1. Cd1 Mg1 S3 Sn1 (space group P3m1), +1% equibiaxial strain in (11-20): PET-OMat-S (machine-learned potential) lowest q = 0 optical phonon frequency ν<sub>opt</sub> (minus sign if imaginary) 54.02 1/cm
2. Rh1 W3 (space group Fm-3m): r²SCAN lowest q = 0 optical phonon frequency ν<sub>opt</sub> (minus sign if imaginary) -62.62 1/cm
3. Rh7 Ti1 (space group Fm-3m), +3% equibiaxial strain in (001), other strain components zero: GFN1-xTB (tight binding) lowest q = 0 optical phonon frequency ν<sub>opt</sub> (minus sign if imaginary) 85.01 1/cm
4. Mg1 Pb2 Se5 Sn2 (space group R3m), in the unit cell of MgCd<sub>2</sub>Sn<sub>2</sub>Se<sub>5</sub>: PBEsol lowest q = 0 optical phonon frequency ν<sub>opt</sub> (minus sign if imaginary) 46.78 1/cm
5. Ag2 Cs2 S3 Se1 Zr1 (space group P1): r²SCAN lowest q = 0 optical phonon frequency ν<sub>opt</sub> (minus sign if imaginary) 27.81 1/cm, average ε<sub>∞</sub> 4.445, orientationally averaged refractive index in the long-wavelength limit 2.108
6. Al3 Cu1 Rh2 (space group Cmmm): PET-OMat-S (machine-learned potential) lowest q = 0 optical phonon frequency ν<sub>opt</sub> (minus sign if imaginary) 57.73 1/cm
7. Ag2 S3 Sb1 (space group Imm2): MACE-MPA-0 (machine-learned potential) lowest q = 0 optical phonon frequency ν<sub>opt</sub> (minus sign if imaginary) 35.68 1/cm
8. LaCuGa2Al4 (space group P4/mmm): PET-MAD-S 1.6 (machine-learned potential) lowest q = 0 optical phonon frequency ν<sub>opt</sub> (minus sign if imaginary) 83.89 1/cm
9. As1 Ti1 Zr1 (space group I4/mmm), under 10 GPa: PBEsol lowest q = 0 optical phonon frequency ν<sub>opt</sub> (minus sign if imaginary) 127.6 1/cm
10. SrPdP (space group I41md), -1.5% uniaxial strain along [100]: HSE06 lowest q = 0 optical phonon frequency ν<sub>opt</sub> (minus sign if imaginary) 95.12 1/cm
11. Ir1 La6 O12 (space group R-3): HSE06 lowest q = 0 optical phonon frequency ν<sub>opt</sub> (minus sign if imaginary) 83.57 1/cm
12. Ni1 V2 (space group Fmmm): MEAM (force field) (remark: doubtful: it relaxed to a cell whose proportions differ from the given one's by over 8%) lowest q = 0 optical phonon frequency ν<sub>opt</sub> (minus sign if imaginary) 115.3 1/cm
13. Al1 Ir2 Ti1 (space group Fm-3m), in the unit cell of TiCo<sub>2</sub>Al: PET-OMat-S (machine-learned potential) lowest q = 0 optical phonon frequency ν<sub>opt</sub> (minus sign if imaginary) 165.1 1/cm
14. Ga1 Ge1 P1 (space group P3m1): PBEsol lowest q = 0 optical phonon frequency ν<sub>opt</sub> (minus sign if imaginary) 60.56 1/cm
15. Nb2 Se5 (space group C2/m): PBEsol lowest q = 0 optical phonon frequency ν<sub>opt</sub> (minus sign if imaginary) -30.18 1/cm
16. Al1 B2 Ga2 P5 (space group R3m), in the unit cell of Ga<sub>2</sub>AlB<sub>2</sub>As<sub>5</sub>: r²SCAN lowest q = 0 optical phonon frequency ν<sub>opt</sub> (minus sign if imaginary) 68.91 1/cm
17. Sn1 Te4 Ti1 (space group P3m1), -0.75% equibiaxial strain in (0001): r2SCAN+rVV10 lowest q = 0 optical phonon frequency ν<sub>opt</sub> (minus sign if imaginary) 16.51 1/cm
18. Ge1 Se4 Sn3 (space group Cm), under 1.5 GPa: PBEsol lowest q = 0 optical phonon frequency ν<sub>opt</sub> (minus sign if imaginary) 17.07 1/cm
19. Mg1 O8 Sb4 (space group P-1): r²SCAN lowest q = 0 optical phonon frequency ν<sub>opt</sub> (minus sign if imaginary) -165.9 1/cm
20. Li1 Rh1 Si1 Ti1 (space group F-43m): PET-OMAD-S+D3(BJ) (machine-learned potential) lowest q = 0 optical phonon frequency ν<sub>opt</sub> (minus sign if imaginary) 246.1 1/cm
21. Cd3 Mg1 S4 (space group R3m), -4.5% equibiaxial strain in (10-10), other strain components zero: r²SCAN lowest q = 0 optical phonon frequency ν<sub>opt</sub> (minus sign if imaginary) 23.42 1/cm
22. Ag1 Al1 Au2 (space group P4/mmm): HSE06 lowest q = 0 optical phonon frequency ν<sub>opt</sub> (minus sign if imaginary) 60.00 1/cm
23. H1 Nb2 (space group C2/m): PBEsol lowest q = 0 optical phonon frequency ν<sub>opt</sub> (minus sign if imaginary) -328.5 1/cm
24. Cu1 Pd1 Ta1 (space group P-6m2): PBEsol lowest q = 0 optical phonon frequency ν<sub>opt</sub> (minus sign if imaginary) 71.94 1/cm, basal-plane ρ<sub>e</sub>-ph at 300 K 25.50 μΩ cm, phonon contribution to the c-axis resistivity at 300 K 20.14 μΩ cm, EPC constant λ 0.710, electron mean free path (EMFP) at 300 K 3.999 nm
25. ZnS (zinc sulphide) (space group R3m), +1.5% equibiaxial strain in (0001): HSE06 lowest q = 0 optical phonon frequency ν<sub>opt</sub> (minus sign if imaginary) 58.32 1/cm
26. Ca1 Cu1 La1 Ni1 (space group Amm2), -3% uniaxial strain parallel to [001]: r²SCAN lowest q = 0 optical phonon frequency ν<sub>opt</sub> (minus sign if imaginary) 78.18 1/cm
27. As1 Cd2 P3 Sn2 (space group C2): PBEsol lowest q = 0 optical phonon frequency ν<sub>opt</sub> (minus sign if imaginary) 50.94 1/cm
28. Cd4 Mg1 S4 Se1 (space group R3m), +2.4% equibiaxial strain in (11-20), other strain components zero: PBEsol lowest q = 0 optical phonon frequency ν<sub>opt</sub> (minus sign if imaginary) 30.36 1/cm
29. HfVC (space group Fmmm): PET-OMat-S (machine-learned potential) lowest q = 0 optical phonon frequency ν<sub>opt</sub> (minus sign if imaginary) 67.22 1/cm
30. Ag5 In1 (space group C2/m): PET-OMat-S (machine-learned potential) lowest q = 0 optical phonon frequency ν<sub>opt</sub> (minus sign if imaginary) 59.22 1/cm
31. HgPtCl6 (space group C2/m), +3% uniaxial strain along [001], other dimensions held: HSE06+D3 lowest q = 0 optical phonon frequency ν<sub>opt</sub> (minus sign if imaginary) 16.61 1/cm
32. AgCo2BO4 (space group I-42m): r²SCAN (remark: not the ground state) lowest q = 0 optical phonon frequency ν<sub>opt</sub> (minus sign if imaginary) 93.52 1/cm